First-principles data

We ran r²SCAN ΔSCF on r²SCAN+rVV10 geometries on a surface O atom (bonded to 2 H and Zn; donating an H bond to Cl, donating an H bond to O; 0.7 Å above the adsorbate-free surface's top heavy atom) beside reacted SiCl4 (split into Cl3Si (on O) and Cl (on Zn)) on hydroxyl-covered wurtzite-type ZnO(0001) bearing 5.6 bridge-bonded OH groups per square nanometer (coverage 0.92 × 10¹⁴ cm⁻²) (remark: its lab check passed, but had no case like this; the slab has an unscreened polarization field; other products may be lower) and found that its core-hole screening contribution to the O 1s BE shift relative to the substrate signal is 1.84 eV.